Simulation summary

PBEsol gives KLuO2 [P6_3/mmc, no. 194] a static εr of 13.7.